Simulation summary

Compound & Symmetry & System & Functional & Grain-interior phonon thermal conductivity parallel to a at 100 nm grain size [W m-1 K-1] & Lattice contribution to the thermal conductivity along b within one grain of size 100 nm [W m-1 K-1] & c-axis lattice thermal conductivity of a single 100 nm grain [W m-1 K-1] \\
\hline
BaNdCuO2(BO3) & P4bm & at 300 K & r2SCAN meta-GGA & 3.2 & 3.2 & 1.3 \\
bismuth iron platinum oxide BiFePtO6 & P-31c, no. 163 & at T = 300 K & r2SCAN+U & 7.0 & 7.0 & 7.5 \\
magnesium nickel fluoride Mg2NiF6 & P42/mnm, no. 136 & at T = 300 K & r2SCAN+U & 9.5 & 9.5 & 12 \\
MgNi2AsO6 & P1, no. 1 & at T = 300 K & r2SCAN+U & 9.2 & 9.3 & 8.4 \\